[r2SCAN with hybrid band edges] GaN channel with an amorphous Si0.5Y0.5O1.07N0.46 dielectric (remark: a learned potential made the glass): hole injection barrier = 0.078 eV
[r2SCAN+rVV10] MoSi2(110) grown on ZnSe(110): minimum distance across the interface d_min = 2.49 Å, interface dipole potential step ΔV = -0.62 eV
[r2SCAN+rVV10] LaB6(111) grown on ScPd3(111): work of separation per unit area = 3.73 J/m2, minimum distance across the interface d_min = 2.25 Å, contact potential across the interface = -0.44 eV
[r2SCAN with HSE06 band edges] MoN/Si(100) Schottky junction (remark: this method failed its lab check): φBn = 0.52 eV, φBp = 0.60 eV
[r2SCAN with HSE06 band edges] crystalline MoTiC2/amorphous Al2O3 gate stack, with 4.5 O/nm² at the interface (remark: a learned potential made the glass; doubtful): φBp = 4.007 eV
[r2SCAN+rVV10] Al(111)–ZnGa2O4(001) interface: interface distance d_int = 1.58 Å
[r2SCAN+rVV10] Pm-3m Sr3SnO(111) on P-3m1 CaMg2Sb2(0001) (remark: this method failed a lab check: work of separation): work of separation per unit area = 1.11 J/m2
[r2SCAN+rVV10] stack of two Nb2Te6I monolayers: interfacial normal stiffness = 45.3 GPa/nm, shear stiffness = 15.2 GPa/nm, interlayer distance between facing atomic planes = 1.623 Å